{"formula": "Sc3Mg2In", "sg": "P-3m1", "xc": "r²SCAN", "magnetic moment [μB/atom]": 0.00}
{"formula": "C14H26Cl4Hg2N2O4P2S2", "sg": "P-1", "xc": "r2SCAN+rVV10 shifted to the HSE06 gap", "refractive index at 589 nm (at 14° from b)": 1.71, "refractive index at 589 nm (at 39° from a)": 1.82, "refractive index at 589 nm (at 51° from a)": 1.92}